First-principles data

When IrCr2SbO8 [Cmmm, no. 65] (-0.75% uniaxial strain along [001]) is calculated with r2SCAN (remark: doubtful), the maximum distance from Cr to its first-shell neighbors is 1.970 angstrom and the mean ε_trans is 0.231 %.